Computed values

- orthorhombic TiNb2MoN4 (Pmm2): PET-OMAD-S (machine-learned potential) shear modulus (Hill average) 168.4 GPa, Young's modulus (Hill average) 425.1 GPa, Poisson's ratio (Hill average) 0.263, longitudinal speed of sound in a polycrystal 8.069 km/s, transverse speed of sound in a polycrystal 4.579 km/s, elastic Debye temperature 704.3 K
- rhombohedral In3Ga2Tl2P7 (R3m): PET-OMat-S (machine-learned potential) shear modulus (Hill average) 31.50 GPa, Young's modulus (Hill average) 79.87 GPa, elastic constant C11 103.7 GPa, elastic constant C12 36.01 GPa, elastic constant C13 29.26 GPa, elastic constant C33 119.9 GPa
- tetragonal ZrGa2Al (P4/mmm): PET-MAD-S 1.6 (machine-learned potential) shear modulus (Hill average) 37.71 GPa, Young's modulus (Hill average) 97.38 GPa, elastic constant C11 107.8 GPa, elastic constant C12 61.54 GPa, elastic constant C13 62.32 GPa, elastic constant C33 111.5 GPa
- tetragonal HfZrCO (P4/mmm): PET-OMAD-S (machine-learned potential) shear modulus (Hill average) 113.7 GPa, Young's modulus (Hill average) 290.2 GPa, elastic constant C11 347.5 GPa, elastic constant C12 203.6 GPa, elastic constant C13 81.70 GPa, elastic constant C33 518.3 GPa
- cubic MnCo7 (Fm-3m): SevenNet-l3i5 (machine-learned potential) shear modulus (Hill average) 89.14 GPa, Young's modulus (Hill average) 223.9 GPa, elastic constant C11 201.4 GPa, elastic constant C12 128.4 GPa, elastic constant C44 159.5 GPa, Poisson's ratio (Hill average) 0.256
- rhombohedral Mg4Zn2In (R-3m): PET-MAD-S 1.6 (machine-learned potential) shear modulus (Hill average) 9.79 GPa, Young's modulus (Hill average) 27.34 GPa, elastic constant C11 72.48 GPa, elastic constant C12 43.95 GPa, elastic constant C13 24.11 GPa, elastic constant C33 71.68 GPa
- monoclinic Ca9Te2Se (C2/m): MACE-MPA-0 (machine-learned potential) shear modulus (Hill average) 8.66 GPa, Young's modulus (Hill average) 22.84 GPa, Poisson's ratio (Hill average) 0.319, longitudinal speed of sound in a polycrystal 3.642 km/s, transverse speed of sound in a polycrystal 1.879 km/s, elastic Debye temperature 184.4 K
- tetragonal Al2SbBi (I-42d): r2SCAN shear modulus (Hill average) 29.33 GPa, Young's modulus (Hill average) 73.63 GPa, elastic constant C11 77.20 GPa, elastic constant C12 36.41 GPa, elastic constant C13 36.60 GPa
- tetragonal CaMg5N2Bi2 (I4/mmm): PET-OMAD-S (machine-learned potential) shear modulus (Hill average) 53.02 GPa, Young's modulus (Hill average) 127.5 GPa, highest zone-centre vibration of the computed cell 436.4 cm⁻¹, Poisson's ratio (Hill average) 0.202, longitudinal speed of sound in a polycrystal 5.019 km/s, transverse speed of sound in a polycrystal 3.066 km/s
- monoclinic HgTl2SnBr4 (C2/m): PET-MAD-S 1.6 (machine-learned potential) shear modulus (Hill average) 7.71 GPa, Young's modulus (Hill average) 19.93 GPa, Poisson's ratio (Hill average) 0.293, longitudinal speed of sound in a polycrystal 2.024 km/s, transverse speed of sound in a polycrystal 1.095 km/s, elastic Debye temperature 112.5 K
- tetragonal IrNiIn4 (P4/mmm): PET-OMat-S (machine-learned potential) shear modulus (Hill average) 26.15 GPa, Young's modulus (Hill average) 71.30 GPa, elastic constant C11 121.4 GPa, elastic constant C12 65.87 GPa, elastic constant C13 69.46 GPa, elastic constant C33 130.6 GPa
- orthorhombic K4SiGeAs4 (I222): MACE-MPA-0+D3(BJ) (machine-learned potential) shear modulus (Hill average) 7.53 GPa, Young's modulus (Hill average) 20.89 GPa, highest zone-centre vibration of the computed cell 362.4 cm⁻¹, energy of mixing from K2SiAs2 and K2GeAs2 in the Ibam structure 1.294 meV/atom, Poisson's ratio (Hill average) 0.387, longitudinal speed of sound in a polycrystal 3.599 km/s
- AgAuCuZn (Pmmm): SevenNet-l3i5 (machine-learned potential) shear modulus (Hill average) 19.33 GPa, Young's modulus (Hill average) 54.90 GPa, Poisson's ratio (Hill average) 0.420, longitudinal speed of sound in a polycrystal 3.483 km/s, transverse speed of sound in a polycrystal 1.293 km/s, elastic Debye temperature 175.0 K
- rhombohedral VCo3Si4 (R3): PET-OMat-S (machine-learned potential) shear modulus (Hill average) 88.91 GPa, Young's modulus (Hill average) 230.0 GPa, elastic constant C11 301.7 GPa, elastic constant C12 110.9 GPa, elastic constant C13 139.4 GPa, elastic constant C33 287.3 GPa
- cubic ScNbCr4 (F-43m): MACE-MPA-0 (machine-learned potential) shear modulus (Hill average) 50.27 GPa, Young's modulus (Hill average) 137.5 GPa, elastic constant C11 220.7 GPa, elastic constant C12 148.6 GPa, elastic constant C44 62.81 GPa, Poisson's ratio (Hill average) 0.367
- orthorhombic Sr4SiGeO8 (F222): rigid-ion Morse (force field) shear modulus (Hill average) 25.93 GPa, Young's modulus (Hill average) 68.98 GPa, highest zone-centre vibration of the computed cell 880.0 cm⁻¹, Poisson's ratio (Hill average) 0.330, longitudinal speed of sound in a polycrystal 4.905 km/s, transverse speed of sound in a polycrystal 2.469 km/s